{"compound": "tetragonal ordered Mg0.25Zn0.75Pt", "space_group": "I4/mmm", "system": "zinc-site tin (next to 4 Mg and 8 Pt), 1 in 15", "method": "PBEsol", "substitution energy [eV]": 0.16}
{"compound": "tetragonal Ti2In5(1 0 0) slab", "space_group": "P4/mbm", "system": "5.0 Å film", "method": "HSE06", "work function [eV]": 3.94}
{"compound": "orthorhombic CdHg3ZnTe5(1 0 0) slab", "space_group": "Imm2", "system": "9.1 Å film", "method": "r2SCAN+D3(BJ)-ATM+SOC", "remark": "doubtful: it includes the strain energy of another functional's geometry", "surface energy [J/m2]": 0.28}
{"compound": "orthorhombic Ti2NbSn", "space_group": "Ama2", "system": "neutral tin-on-titanium antisite (site 2 of 2), 32-atom cell, from the pure elements", "method": "r2SCAN", "defect formation energy [eV]": 0.59}
{"compound": "Pb7S3Se3Te", "space_group": "Cm", "system": "neutral Te-on-Pb antisite (site 3 of 7), 42-atom cell", "method": "HSE06", "mean outward shift of the defect site's first shell of neighbours [Å]": 0.006, "largest shift of a host atom [Å]": 0.448}
{"compound": "orthorhombic Ba2Zn3In4Ga", "space_group": "C222", "method": "OFR2", "density of states within about 0.4 eV of the Fermi level [states/eV per atom]": 0.383}
{"compound": "monoclinic ordered Hg0.875Zn0.125Te", "space_group": "Pm", "system": "tellurium-site phosphorus (site 4 of 8), 1 in 16", "method": "HSE06", "remark": "doubtful: it includes the strain energy of another functional's geometry", "substitution energy [eV]": 1.39}
{"compound": "Zn3Tl2Se6", "space_group": "R3", "method": "PET-OMat-S+D3(BJ) (machine-learned potential)", "shear modulus (Hill average) [GPa]": 19.27, "Young's modulus (Hill average) [GPa]": 49.81, "elastic constant C11 [GPa]": 73.01, "elastic constant C12 [GPa]": 33.04, "elastic constant C13 [GPa]": 17.57, "elastic constant C33 [GPa]": 78.05}
{"compound": "monoclinic ordered AgBr0.5Cl1.5", "space_group": "Pm", "system": "freestanding sheet, 2 layers", "method": "HSE06+D3(BJ)", "remark": "doubtful", "work function [eV]": 7.20}
{"compound": "tetragonal CaHfIr(1 0 0) slab", "space_group": "P4/nmm", "system": "4.5 Å film", "method": "r2SCAN", "remark": "doubtful", "density of states within about 0.2 eV of the Fermi level [states/eV per atom]": 0.781}
{"compound": "rhombohedral Rh2Co3", "space_group": "R-3m", "method": "PBEsol+SOC", "density of states within about 0.2 eV of the Fermi level [states/eV per atom]": 1.396, "largest spin moment on one atom [μB]": 1.839, "largest orbital moment on one atom, in size [μB]": 0.098}
{"compound": "monoclinic Mg3Cu8In", "space_group": "Cm", "system": "neutral copper vacancy (site 6 of 6), 36-atom cell", "method": "HSE06", "density of states within about 0.4 eV of the Fermi level [states/eV per atom]": 0.312}
{"compound": "trigonal ZnBi2O6(11-20) slab", "space_group": "P-31m", "system": "10.9 Å film", "method": "r2SCAN+D3(BJ)", "electron affinity [eV]": 7.14}
{"compound": "orthorhombic Zr2IrPtSi2(1 0 0) slab", "space_group": "Pmn21", "system": "5.8 Å film", "method": "PBEsol", "work function [eV]": 4.43}
{"compound": "Ca6Al2O", "space_group": "C2/m", "system": "neutral O interstitial, 36-atom cell, from the pure elements", "method": "MACE-MPA-0 (machine-learned potential)", "remark": "doubtful", "defect formation energy [eV]": -6.63}
{"compound": "triclinic Nb3Se5", "space_group": "P1", "system": "selenium-site chlorine (site 4 of 10), 1 in 30", "method": "HSE06", "calculated gap between filled and empty levels [eV]": 0.000}
{"compound": "monoclinic BiMnSe3(1 0 0) slab", "space_group": "P21/m", "system": "12.0 Å film", "method": "HSE06", "remark": "doubtful: it includes the strain energy of another functional's geometry", "surface energy [J/m2]": -0.01}
{"compound": "tetragonal V5S4", "space_group": "I4/m", "system": "vanadium-site ruthenium (7-fold site), 6.67% Ru", "method": "r2SCAN+D3(BJ)", "density of states within about 0.4 eV of the Fermi level [states/eV per atom]": 0.575}
{"compound": "monoclinic MgBeSe2", "space_group": "Cm", "system": "selenium-site polonium (next to 1 Be), 1 in 24", "method": "HSE06", "lattice constant a [Å]": 12.93, "lattice constant b [Å]": 3.881, "lattice constant c [Å]": 6.973, "mean distance from the doped site to its nearest neighbour [Å]": 2.470, "change in volume per atom [%]": 1.403}
{"compound": "monoclinic HgZn2SSe2(0 1 0) slab", "space_group": "Cm", "system": "4.0 Å film", "method": "r2SCAN+D4+SOC", "calculated band gap [eV]": 2.31}
{"compound": "monoclinic SnGeS2Se2", "space_group": "P21/m", "system": "freestanding sheet, 2 layers", "method": "rev-vdW-DF2", "calculated band gap [eV]": 0.42}
{"compound": "tetragonal Sr2Ir4InGe3", "space_group": "P-4m2", "method": "HSE06", "density of states within about 0.4 eV of the Fermi level [states/eV per atom]": 0.344}
{"compound": "triclinic Ca3Au4Zn7", "space_group": "P-1", "system": "neutral gold vacancy (5-fold site), 28-atom cell", "method": "r2SCAN", "mean outward shift of the defect site's first shell of neighbours [Å]": -0.009, "largest shift of a host atom [Å]": 0.196}
{"compound": "AlSnO3", "space_group": "P-31m", "system": "(11-20) surface, 7.5 Å film", "method": "HISS", "remark": "doubtful: it includes the strain energy of another functional's geometry", "surface energy [J/m2]": 1.10}